Simulation summary

With DFT-r2SCAN, we obtain for an O atom (bonded to 3 Ga and 1 Zn; 2.62 Å from the defect) at interstitial H (charge -1; as H on metal; nearest metals Ga at 1.6 Å, Ga at 2.5 Å, Ga at 2.9 Å, Ga at 3.0 Å and Ga at 3.2 Å) in a-GaZnO (Ga:Zn = 2:1) (remark: not checked against measurements; a learned potential made the glass; usually not the lowest form at this charge; without the cell's charged background, about 0.2 eV higher per unit of positive charge; with the core hole its sign may differ) an initial-state O 1s binding-energy shift (relative to its element's mean in the defect-free film) of 0.74 eV and an initial-state O 1s binding-energy shift (relative to the same atom without the defect) of -0.46 eV. Calculations on an O atom (bonded to 3 In and 1 Zn; 3.03 Å from the defect) at interstitial H (charge -1; as a hydroxyl; nearest metals In at 2.4 Å, In at 2.7 Å, In at 2.7 Å, In at 3.3 Å and In at 3.4 Å) in a-InZnO (In:Zn = 2:1) with DFT-r2SCAN (remark: not checked against measurements; a learned potential made the glass; it may ionize in a larger cell; metals trap two of the electrons, and in HSE06 such forms are almost never as stable as charge +1; without the cell's charged background, about 0.2 eV higher per unit of positive charge; with the core hole its sign may differ) yield an initial-state O 1s binding-energy shift (relative to its element's mean in the defect-free film) of 0.20 eV and an initial-state O 1s binding-energy shift (relative to the same atom without the defect) of 0.07 eV. Calculations on an O atom (bonded to 3 In; to 4 In without the defect; 2.81 Å from the defect) at interstitial H (charge -1; as a hydroxyl; nearest metals Ga at 2.4 Å, In at 2.7 Å, In at 2.7 Å, In at 2.9 Å and In at 3.1 Å) in a-In–Ga–Zn–O with cation ratio In:Ga:Zn = 4:1:1 with DFT-r2SCAN (remark: not checked against measurements; a learned potential made the glass; metals trap two of the electrons, and in HSE06 such forms are almost never as stable as charge +1; includes a lasting rearrangement of the glass; without the cell's charged background, about 0.2 eV higher per unit of positive charge; with the core hole its sign may differ) yield an initial-state O 1s binding-energy shift (relative to its element's mean in the defect-free film) of -0.09 eV and an initial-state O 1s binding-energy shift (relative to the same atom without the defect) of -0.50 eV. Calculations on an O atom (bonded to 4 Zn; 3.45 Å from the defect) at an O vacancy (charge +2; the missing O was bonded to 1 In and 3 Zn; nearest metals Zn at 1.6 Å, Zn at 2.2 Å, Zn at 2.2 Å, In at 3.2 Å and In at 3.3 Å) in a-InZnO (In:Zn = 1:2) with DFT-r2SCAN (remark: not checked against measurements; a learned potential made the glass; includes a lasting rearrangement of the glass; without the cell's charged background, about 0.2 eV higher per unit of positive charge; with the core hole its sign may differ) yield an initial-state O 1s binding-energy shift (relative to its element's mean in the defect-free film) of -0.14 eV and an initial-state O 1s binding-energy shift (relative to the same atom without the defect) of -0.62 eV. With DFT-r2SCAN, we obtain for an O atom (bonded to 1 In and 2 Ga; 3.27 Å from the defect) at interstitial H (charge -1; as a hydroxyl; nearest metals Ga at 2.4 Å, In at 2.5 Å, Ga at 2.7 Å, Zn at 2.7 Å and In at 2.7 Å) in a-In–Ga–Zn–O with cation ratio In:Ga:Zn = 2:1:1 (remark: not checked against measurements; a learned potential made the glass; metals trap two of the electrons, and in HSE06 such forms are almost never as stable as charge +1; includes a lasting rearrangement of the glass; without the cell's charged background, about 0.2 eV higher per unit of positive charge; with the core hole its sign may differ) an initial-state O 1s binding-energy shift (relative to its element's mean in the defect-free film) of -0.35 eV and an initial-state O 1s binding-energy shift (relative to the same atom without the defect) of -0.17 eV. With DFT-r2SCAN, we obtain for an O atom (bonded to 3 Ga; 3.66 Å from the defect) at interstitial H (charge +1; as a hydroxyl; nearest metals Ga at 2.3 Å, Ga at 2.5 Å, Ga at 2.7 Å, In at 2.9 Å and In at 3.1 Å) in a-InGaO (In:Ga = 1:5) (remark: not checked against measurements; a learned potential made the glass; without the cell's charged background, about 0.2 eV higher per unit of positive charge; with the core hole its sign may differ) an initial-state O 1s binding-energy shift (relative to its element's mean in the defect-free film) of -0.03 eV and an initial-state O 1s binding-energy shift (relative to the same atom without the defect) of 0.21 eV. With DFT-r2SCAN, we obtain for an O atom (bonded to 1 In and 2 Ga; 3.30 Å from the defect) at interstitial H (charge -1; as H on metal; nearest metals Zn at 1.7 Å, Zn at 1.7 Å, Ga at 2.6 Å, Ga at 3.1 Å and In at 3.3 Å) in a-In–Ga–Zn–O with cation ratio In:Ga:Zn = 1:4:1 (remark: not checked against measurements; a learned potential made the glass; usually not the lowest form at this charge; without the cell's charged background, about 0.2 eV higher per unit of positive charge; with the core hole its sign may differ) an initial-state O 1s binding-energy shift (relative to its element's mean in the defect-free film) of 0.65 eV and an initial-state O 1s binding-energy shift (relative to the same atom without the defect) of 0.05 eV. With DFT-r2SCAN, we obtain for an O atom (bonded to 3 Ga; 2.95 Å from the defect) at interstitial H (charge -1; as H on metal; nearest metals Zn at 1.6 Å, Zn at 1.8 Å, Ga at 3.2 Å, Ga at 3.4 Å and Zn at 3.5 Å) in amorphous Ga-Zn oxide (Ga:Zn = 1:2) (remark: not checked against measurements; a learned potential made the glass; usually not the lowest form at this charge; includes a lasting rearrangement of the glass; without the cell's charged background, about 0.2 eV higher per unit of positive charge; with the core hole its sign may differ) an initial-state O 1s binding-energy shift (relative to its element's mean in the defect-free film) of 0.27 eV and an initial-state O 1s binding-energy shift (relative to the same atom without the defect) of -0.14 eV. Calculations on an O atom (bonded to 1 In and 3 Zn; 3.01 Å from the defect) at interstitial H (charge -1; as a hydroxyl; nearest metals Zn at 2.4 Å, Zn at 2.9 Å, In at 2.9 Å, Zn at 2.9 Å and In at 3.0 Å) in a-InZnO (In:Zn = 1:3) with DFT-r2SCAN (remark: not checked against measurements; a learned potential made the glass; it may ionize in a larger cell; metals trap two of the electrons, and in HSE06 such forms are almost never as stable as charge +1; includes a lasting rearrangement of the glass; without the cell's charged background, about 0.2 eV higher per unit of positive charge; with the core hole its sign may differ) yield an initial-state O 1s binding-energy shift (relative to its element's mean in the defect-free film) of 0.16 eV and an initial-state O 1s binding-energy shift (relative to the same atom without the defect) of 0.09 eV. Calculations on an O atom (bonded to 2 Ga and 1 Zn; 2.48 Å from the defect) at interstitial H (charge -1; as H on metal; nearest metals Zn at 1.6 Å, Ga at 1.8 Å, Zn at 2.4 Å, Ga at 3.0 Å and Zn at 3.1 Å) in a-GaZnO (Ga:Zn = 1:1) with DFT-r2SCAN (remark: not checked against measurements; a learned potential made the glass; usually not the lowest form at this charge; without the cell's charged background, about 0.2 eV higher per unit of positive charge; with the core hole its sign may differ) yield an initial-state O 1s binding-energy shift (relative to its element's mean in the defect-free film) of -0.67 eV and an initial-state O 1s binding-energy shift (relative to the same atom without the defect) of -0.22 eV. Calculations on an O atom (bonded to 3 In and 1 Ga; 3.99 Å from the defect) at interstitial H (charge -1; as a hydroxyl; nearest metals In at 2.6 Å, In at 2.8 Å, In at 2.8 Å, In at 2.8 Å and Ga at 2.8 Å) in a-InGaO (In:Ga = 2:1) with DFT-r2SCAN (remark: not checked against measurements; a learned potential made the glass; metals trap two of the electrons, and in HSE06 such forms are almost never as stable as charge +1; includes a lasting rearrangement of the glass; without the cell's charged background, about 0.2 eV higher per unit of positive charge; with the core hole its sign may differ) yield an initial-state O 1s binding-energy shift (relative to its element's mean in the defect-free film) of 0.71 eV and an initial-state O 1s binding-energy shift (relative to the same atom without the defect) of 0.23 eV. With DFT-r2SCAN, we obtain for an O atom (bonded to 1 In and 2 Ga; 3.17 Å from the defect) at interstitial H (charge -1; as a hydroxyl; nearest metals Ga at 2.5 Å, Ga at 2.6 Å, In at 2.6 Å, Ga at 2.8 Å and In at 2.8 Å) in a-InGaO (In:Ga = 1:2) (remark: not checked against measurements; a learned potential made the glass; metals trap two of the electrons, and in HSE06 such forms are almost never as stable as charge +1; includes a lasting rearrangement of the glass; without the cell's charged background, about 0.2 eV higher per unit of positive charge; with the core hole its sign may differ) an initial-state O 1s binding-energy shift (relative to its element's mean in the defect-free film) of -0.06 eV and an initial-state O 1s binding-energy shift (relative to the same atom without the defect) of -0.01 eV. Calculations on an O atom (bonded to 2 Ga and 1 Zn; 3.88 Å from the defect) at an O vacancy with one H 3.9 Å away (charge -1; as H on metal; the missing O was bonded to 2 Ga and 2 Zn; the metals nearest to the vacant site are Ga at 1.4 Å, Ga at 1.7 Å, Ga at 2.1 Å, Ga at 3.0 Å and Ga at 3.6 Å) in a-GaZnO (Ga:Zn = 5:1) with DFT-r2SCAN (remark: not checked against measurements; a learned potential made the glass; metals trap two of the electrons; without the cell's charged background, about 0.2 eV higher per unit of positive charge; with the core hole its sign may differ) yield an initial-state O 1s binding-energy shift (relative to its element's mean in the defect-free film) of 0.15 eV and an initial-state O 1s binding-energy shift (relative to the same atom without the defect) of -0.14 eV. Calculations on an O atom (bonded to 3 In and 1 Zn; 3.84 Å from the defect) at an O vacancy holding one H (charge +1; as H on metal; the missing O was bonded to 2 In and 2 Zn; nearest metals Zn at 1.9 Å, Zn at 1.9 Å, In at 2.1 Å, In at 2.5 Å and Zn at 3.7 Å) in a-In–Ga–Zn–O with cation ratio In:Ga:Zn = 3:1:1 with DFT-r2SCAN (remark: not checked against measurements; a learned potential made the glass; without the cell's charged background, about 0.2 eV higher per unit of positive charge; with the core hole its sign may differ) yield an initial-state O 1s binding-energy shift (relative to its element's mean in the defect-free film) of 0.38 eV and an initial-state O 1s binding-energy shift (relative to the same atom without the defect) of -0.01 eV. With DFT-r2SCAN, we obtain for an O atom (bonded to 1 In and 2 Ga; 3.90 Å from the defect) at an O vacancy (charge +2; the missing O was bonded to 2 In, 1 Ga and 1 Zn; nearest metals In at 2.3 Å, In at 2.3 Å, Ga at 2.3 Å, Zn at 2.4 Å and Ga at 3.6 Å) in a-In–Ga–Zn–O with cation ratio In:Ga:Zn = 3:2:1 (remark: not checked against measurements; a learned potential made the glass; includes a lasting rearrangement of the glass; without the cell's charged background, about 0.2 eV higher per unit of positive charge; with the core hole its sign may differ) an initial-state O 1s binding-energy shift (relative to its element's mean in the defect-free film) of 0.22 eV and an initial-state O 1s binding-energy shift (relative to the same atom without the defect) of 0.34 eV. With DFT-r2SCAN, we obtain for an O atom (bonded to 4 In; 3.42 Å from the defect) at an O vacancy holding one H (charge +1; as H on metal; the missing O was bonded to 3 In; nearest metals In at 2.0 Å, In at 2.3 Å, In at 2.3 Å, Zn at 3.0 Å and In at 3.4 Å) in a-InZnO (In:Zn = 5:1) (remark: not checked against measurements; a learned potential made the glass; without the cell's charged background, about 0.2 eV higher per unit of positive charge; with the core hole its sign may differ) an initial-state O 1s binding-energy shift (relative to its element's mean in the defect-free film) of 0.16 eV and an initial-state O 1s binding-energy shift (relative to the same atom without the defect) of 0.02 eV. Calculations on an O atom (bonded to 2 In and 2 Zn; 3.30 Å from the defect) at an O vacancy holding one H (charge -1; as H on metal; the missing O was bonded to 1 In and 3 Zn; nearest metals In at 1.6 Å, Zn at 2.0 Å, Zn at 2.0 Å, Zn at 2.2 Å and Zn at 3.1 Å) in a-In–Ga–Zn–O with cation ratio In:Ga:Zn = 2:1:3 with DFT-r2SCAN (remark: not checked against measurements; a learned potential made the glass; it may ionize in a larger cell; metals trap two of the electrons, and in HSE06 such forms are almost never as stable as charge +1; without the cell's charged background, about 0.2 eV higher per unit of positive charge; with the core hole its sign may differ) yield an initial-state O 1s binding-energy shift (relative to its element's mean in the defect-free film) of -0.34 eV and an initial-state O 1s binding-energy shift (relative to the same atom without the defect) of 0.01 eV. Calculations on an O atom (bonded to 4 Zn; 3.36 Å from the defect) at an O vacancy (charge +2; the missing O was bonded to 1 In and 3 Zn; nearest metals Zn at 2.4 Å, Zn at 2.5 Å, Zn at 2.7 Å, Zn at 3.1 Å and In at 3.1 Å) in a-InZnO (In:Zn = 1:5) with DFT-r2SCAN (remark: not checked against measurements; a learned potential made the glass; includes a lasting rearrangement of the glass; without the cell's charged background, about 0.2 eV higher per unit of positive charge; with the core hole its sign may differ) yield an initial-state O 1s binding-energy shift (relative to its element's mean in the defect-free film) of 0.94 eV and an initial-state O 1s binding-energy shift (relative to the same atom without the defect) of 0.40 eV. With DFT-r2SCAN, we obtain for an O atom (bonded to 3 Zn; 3.62 Å from the defect) at an O vacancy (charge 0; the missing O was bonded to 4 Zn; nearest metals Zn at 1.5 Å, Zn at 1.7 Å, Zn at 2.4 Å, Zn at 2.9 Å and Zn at 3.0 Å) in a-GaZnO (Ga:Zn = 1:5) (remark: not checked against measurements; a learned potential made the glass; includes a lasting rearrangement of the glass; with the core hole its sign may differ) an initial-state O 1s binding-energy shift (relative to its element's mean in the defect-free film) of -0.22 eV and an initial-state O 1s binding-energy shift (relative to the same atom without the defect) of 0.08 eV. Calculations on an O atom (bonded to 1 In and 2 Ga; 2.62 Å from the defect) at interstitial H (charge +1; as a hydroxyl; nearest metals Ga at 2.4 Å, Ga at 2.5 Å, Ga at 2.5 Å, Ga at 2.6 Å and In at 3.2 Å) in a-InGaO (In:Ga = 1:1) with DFT-r2SCAN (remark: not checked against measurements; a learned potential made the glass; without the cell's charged background, about 0.2 eV higher per unit of positive charge; with the core hole its sign may differ) yield an initial-state O 1s binding-energy shift (relative to its element's mean in the defect-free film) of -0.12 eV and an initial-state O 1s binding-energy shift (relative to the same atom without the defect) of 0.11 eV. Calculations on an O atom (bonded to 3 In and 1 Zn; 2.76 Å from the defect) at an O vacancy holding one H (charge -1; as H on metal; the missing O was bonded to 2 In and 2 Zn; nearest metals Zn at 1.7 Å, Zn at 2.0 Å, In at 2.3 Å, In at 2.4 Å and Ga at 3.5 Å) in a-In–Ga–Zn–O with cation ratio In:Ga:Zn = 5:1:3 with DFT-r2SCAN (remark: not checked against measurements; a learned potential made the glass; it may ionize in a larger cell; metals trap two of the electrons, and in HSE06 such forms are almost never as stable as charge +1; without the cell's charged background, about 0.2 eV higher per unit of positive charge; with the core hole its sign may differ) yield an initial-state O 1s binding-energy shift (relative to its element's mean in the defect-free film) of -0.35 eV and an initial-state O 1s binding-energy shift (relative to the same atom without the defect) of 0.12 eV. With DFT-r2SCAN, we obtain for an O atom (bonded to 3 Ga; 3.34 Å from the defect) at interstitial H (charge -1; as a hydroxyl; nearest metals Ga at 2.4 Å, Ga at 2.5 Å, In at 2.6 Å, Ga at 2.8 Å and In at 3.2 Å) in a-In–Ga–Zn–O with cation ratio In:Ga:Zn = 2:3:1 (remark: not checked against measurements; a learned potential made the glass; the structure isn't a minimum in HSE06; metals trap two of the electrons, and in HSE06 such forms are almost never as stable as charge +1; without the cell's charged background, about 0.2 eV higher per unit of positive charge; with the core hole its sign may differ) an initial-state O 1s binding-energy shift (relative to its element's mean in the defect-free film) of 0.24 eV and an initial-state O 1s binding-energy shift (relative to the same atom without the defect) of 0.28 eV. With DFT-r2SCAN, we obtain for an O atom (bonded to 3 Ga; 2.07 Å from the defect) at an O vacancy (charge +2; the missing O was bonded to 4 Ga; nearest metals Ga at 2.1 Å, Ga at 2.2 Å, Ga at 2.3 Å, Ga at 2.5 Å and Ga at 3.4 Å) in am-Ga2O3 (remark: not checked against measurements; a learned potential made the glass; without the cell's charged background, about 0.2 eV higher per unit of positive charge; with the core hole its sign may differ) an initial-state O 1s binding-energy shift (relative to its element's mean in the defect-free film) of 0.20 eV and an initial-state O 1s binding-energy shift (relative to the same atom without the defect) of 0.69 eV. With DFT-r2SCAN, we obtain for an O atom (bonded to 1 In, 1 Ga and 2 Zn; 3.94 Å from the defect) at interstitial H (charge -1; as a hydroxyl; nearest metals Zn at 2.5 Å, Zn at 2.6 Å, Ga at 2.7 Å, In at 2.9 Å and Zn at 3.0 Å) in a-In–Ga–Zn–O with cation ratio In:Ga:Zn = 1:1:2 (remark: not checked against measurements; a learned potential made the glass; metals trap two of the electrons, and in HSE06 such forms are almost never as stable as charge +1; includes a lasting rearrangement of the glass; without the cell's charged background, about 0.2 eV higher per unit of positive charge; with the core hole its sign may differ) an initial-state O 1s binding-energy shift (relative to its element's mean in the defect-free film) of -0.20 eV and an initial-state O 1s binding-energy shift (relative to the same atom without the defect) of 0.00 eV.